Calculations on tetragonal SnTiGe2Te2 (P4mm) with hybrid DFT (HSE06) yield a bulk modulus of 71 GPa.
With DFT (PBEsol), we obtain for BeInAlTe$_2$Se$_2$ (C2) a bulk modulus of 40 GPa.
With PET-MAD-S 1.6 (machine-learned potential), we obtain for Al$_3$PAs$_2$ (Imm2) a bulk modulus of 71 GPa.
With hybrid DFT (HSE06), we obtain for Na2CaCl4 (C2/m) a bulk modulus of 18 GPa.
Calculations on La2Tl2SSe3 (P3m1) with DFT (PBEsol) yield a bulk modulus of 41 GPa.
With SevenNet-l3i5 (machine-learned potential), we obtain for BaRuPb$_2$O$_6$ (R$\bar{3}$) a bulk modulus of 73 GPa.
Calculations on Ca$_2$NiAuIn$_4$ (Amm2) with hybrid DFT (HSE06) yield a bulk modulus of 61 GPa.
With DFT (PBEsol), we obtain for Ca$_2$SnTe$_3$ (P$\bar{3}$m1) a bulk modulus of 42 GPa.
Calculations on LuZrRu$_2$ (Fm$\bar{3}$m) with DFT (PBEsol) yield a bulk modulus of 173 GPa.
With hybrid DFT (HSE06), we obtain for ZrAuZn$_2$ (Fm$\bar{3}$m) a bulk modulus of 123 GPa.
With SevenNet-l3i5 (machine-learned potential), we obtain for ordered Cs$_{1.5}$Na$_{1.5}$As (R$\bar{3}$m) a bulk modulus of 12 GPa.
Calculations on ordered In$_{0.25}$Ga$_{0.5}$Al$_{0.25}$Sb (I$\bar{4}$) with PET-OMAD-S (machine-learned potential) yield a bulk modulus of 47 GPa.
Calculations on CuBi$_2$VO$_6$ (C2/m) with PET-OMat-S (machine-learned potential) yield a bulk modulus of 100 GPa.
With DFT (PBEsol), we obtain for SrB2Se4 (Cccm) a bulk modulus of 40 GPa.
With MACE-MPA-0 (machine-learned potential), we obtain for ordered YNaSTe$_{0.5}$Se$_{0.5}$ (Amm2) a bulk modulus of 49 GPa.
With DFT (PBEsol), we obtain for half-Heusler ZrPtSn a bulk modulus of 149 GPa.
With PET-OMAD-S (machine-learned potential), we obtain for La3Bi2Se (Immm) a bulk modulus of 51 GPa.
Calculations on MgSc$_3$C (Pm$\bar{3}$m) with DFT (LDA) yield a bulk modulus of 94 GPa.
Calculations on MnFeZn$_4$ (P4/mmm) with PET-OMat-S (machine-learned potential) yield a bulk modulus of 94 GPa.
Calculations on Cu2ZnI4 (I-42m) with DFT (PBEsol) yield a bulk modulus of 24 GPa.
With PET-OMAD-S (machine-learned potential), we obtain for WMoGeSi3 (Cm) a bulk modulus of 201 GPa.
With PET-OMat-S (machine-learned potential), we obtain for ordered Rb$_{0.5}$Na$_{0.5}$MgAs (P4mm) a bulk modulus of 18 GPa.
Calculations on Ga$_3$BP$_4$ (R3m) with GFN1-xTB (tight binding) yield a bulk modulus of 83 GPa.
With DFT (PBEsol), we obtain for CaZn$_7$O$_8$ (P3m1) a bulk modulus of 133 GPa.
With PET-OMAD-S (machine-learned potential), we obtain for BeZn4Te5 (R3m) a bulk modulus of 50 GPa.
Calculations on HfZrCu (I4mm) with PET-MAD-S 1.6 (machine-learned potential) yield a bulk modulus of 104 GPa.
With DFT (PBEsol), we obtain for SrRuNiSi$_2$ (I$\bar{4}$m2) a bulk modulus of 98 GPa.
With MACE-MPA-0 (machine-learned potential), we obtain for SrAgZn2Al (Imm2) a bulk modulus of 50 GPa.
With PET-OMAD-S (machine-learned potential), we obtain for BaSr2Zn (P4mm) a bulk modulus of 15 GPa.
Calculations on WMoRu$_3$Ir$_3$ (Amm2) with PET-OMAD-S (machine-learned potential) yield a bulk modulus of 326 GPa.
With PET-OMat-S (machine-learned potential), we obtain for Co$_2$TiSi$_2$ (I4/mmm) a bulk modulus of 174 GPa.
Calculations on KGaSn (P6$_3$/mmc) with BEEF-vdW yield a bulk modulus of 21 GPa.